Computed values

HfZrO4 (No. 7), Ta substitutional on Hf neighboring an Y substitutional on Zr, polar orthorhombic phase, Hf and Zr in alternate (001) planes, charge -1, spin 1/2, about C1 symmetry, nucleus: Zr with 7 O at 2.05 to 2.25 Å, 3.46 Å from the atom with the most spin | DD-PBE0 on HSE06 geometries (remark: not checked against measurements; the sign means little, as η is near 1) | quadrupole interaction constant eQV_zz/h for zirconium-91 -14.6 MHz
monoclinic ZrO2, Cl substitutional on O neighboring a Ga substitutional on Zr, charge -1, spin 1/2, on the O site with 3 Zr at a mean 2.09 Å, about C1 symmetry, nucleus: Zr with 7 O at 2.05 to 2.30 Å, 5.64 Å from the atom with the most spin | r²SCAN on HSE06 geometries (remark: not checked against measurements; this charge is never the stable one) | quadrupole interaction constant eQV_zz/h for zirconium-91 -25.7 MHz